First-principles data

Crystal  Space group  Theory  Result
NaBiSe2  R-3m  r2SCAN+rVV10  avg. Bader vol. (Na) 9.7 Å³; avg. Bader vol. (Bi) 23.4 Å³; avg. Bader vol. (Se) 36.3 Å³
W2O2(PO4)(P2O7)  #2  r2SCAN+U  avg. Bader vol. (W) 9.6 Å³; avg. Bader vol. (P) 2.8 Å³; avg. Bader vol. (O) 16.2 Å³
NaTl2MnCl5 (sodium thallium manganese chloride)  #36  r2SCAN+U+rVV10  avg. Bader vol. (Na) 9.5 Å³; avg. Bader vol. (Tl) 30.6 Å³; avg. Bader vol. (Mn) 11.8 Å³; avg. Bader vol. (Cl) 31.0 Å³
C12H8N2O6S  #31  r2SCAN+rVV10  avg. Bader vol. (C) 10.4 Å³; avg. Bader vol. (H) 5.6 Å³; avg. Bader vol. (O) 16.6 Å³; avg. Bader vol. (N) 6.7 Å³; avg. Bader vol. (S) 6.9 Å³